r2SCAN+rVV10 predicts that w-ZnO:Ca with Ca at 4.17% of cation sites (zero stress, single Zn<sub>46</sub>Ca<sub>2</sub>O<sub>48</sub> SQS, homogeneous polarization switching via the nonpolar h-BN-like phase) has a cell volume per cation at the saddle point of 22.75 Å³, a ratio of lattice constants c/a at the transition state of 1.299 and a calculated electronic band gap (at the transition state) of 1.50 eV.

transition-state theory on r2SCAN+rVV10 gives the reaction N-H* + Ru(C6H6)(chd) → N-Ru(C6H6)(chd·H)* (Ru(C6H6)(chd) = (benzene)(1,3-cyclohexadiene)ruthenium) at a full inhibitor layer of acetic acid (bound by AcOH + NH2* → C2H3O2* + NH3; 4.3 per nm²), less one molecule per cell, on a-Si<sub>3</sub>N<sub>4</sub> with an areal density of 4.3 per nm² for NH<sub>2</sub> and 4.3 per nm² for NH (at a gas pressure of 10 Pa, in a 1.16 nm² simulation cell) (remark: not checked against measurements; a spectator ligand has slipped on or left its metal; its edge-sharing tetrahedra may be unusually reactive; one patch of a glass that a learned potential made; the product can fall back, so it assumes a further step that takes 1 s; the slab has a lower form; with estimated vibrations) a log10 of the net rate per site in s⁻¹ at 150 °C, ignoring competing reactions of -19.7, a log10 of the net rate per site in s⁻¹ at 250 °C, ignoring competing reactions of -18.9 and a log10 of the net rate per site in s⁻¹ at 350 °C, ignoring competing reactions of -18.3.

HSE06 predicts that an O monovacancy with additional H and F near the interface of amorphous InGaZnO<sub>4</sub> capped with amorphous SiO<sub>2</sub> (model 2) (0.5 Å into the a-InGaZnO<sub>4</sub> from interface 2) (remark: one site in one model; the defect moves or rebonds away from this site; a lower structure may be missing; not checked against measurements) has a reaction energy of passivation referenced to H<sub>2</sub> and F<sub>2</sub> molecules (exothermic < 0), Fermi level at amorphous InGaZnO<sub>4</sub> mid-gap of -4.35 eV and a passivation reaction energy (negative if exothermic) from HF (Fermi level at mid-gap of amorphous InGaZnO4) of -1.45 eV.

r2SCAN + dilute-defect thermodynamics predicts that Sc on Al's site paired with interstitial Al in ScAl<sub>2</sub> (Fd-3m) (minimum-energy arrangement from the configurations searched) (remark: not checked against measurements) has an effective defect formation energy E<sub>f</sub>,eff from the local Arrhenius slope of concentration at 300 °C, stoichiometric compound of 4.73 eV, an apparent defect formation energy at 300 °C, 0.2 at.% excess Al of 5.79 eV and an apparent defect formation energy at 300 °C, 0.2 at.% excess Sc of 3.67 eV.

RPBE//r2SCAN+rVV10 gives the reaction GaCl3(CO)2* + 3 H* (on O) → Ga vacancy holding 3 H + GaCl3(CO)2(g) at a top Ga atom (originally bonded to 3 O) on clean (010) facet of β-Ga<sub>2</sub>O<sub>3</sub> (surface unit cell of 1.37 nm²) (remark: not checked against measurements; a state may be metastable; the surface is metastable, as it has a lower form) an E<sub>des</sub> of the etch product of 0.71 eV.

HSE06 gives O-site vacancy in amorphous quaternary In–Ga–Zn–O, In:Ga:Zn = 2:1:1 (mean value for 4 oxygen sites, each adjacent to 1 indium, 1 gallium and 1 zinc atoms) (remark: a learned potential made the glass; not checked against measurements; the RPA puts such levels lower in energy; some of its traps are shallow in r2SCAN, and may ionise in a larger cell) a (+2/0) level's depth below the conduction band minimum of -0.11 eV, a (+2/0) charge transition level below the conduction band minimum, after any downhill hop in each charge state of -0.32 eV and a (+2/0) level depth below E<sub>C</sub>, both charge states fixed at one site of 0.16 eV.

HSE06 on r2SCAN geometries gives an O atom (bonded to 2 In, 1 Ga and 1 Zn; 2.32 Å from the defect) at an O vacancy (charge +2; the missing O was bonded to 1 In, 1 Ga and 2 Zn; nearest metals Ga at 1.9 Å, In at 2.1 Å, Zn at 2.5 Å, Zn at 2.5 Å and In at 3.7 Å) in amorphous InGaZnO<sub>4</sub> cooled from the melt at 3 K/ps (remark: such values missed their lab check; a learned potential made the glass; the sign means little, as η is near 1) a ¹⁷O quadrupolar coupling constant C_Q of 3.16 MHz.

ωB97M-V//ωB97X-D3(BJ) predicts that the gas-phase dissociative ionization e⁻ + SiMe(OEt)3 → SiMe(OEt)2⁺ + OEt + 2 e⁻ (remark: not checked against measurements; a structure keeps a stray imaginary mode) has a minimum energy thermochemically required for the reaction at 0 K of 10.88 eV.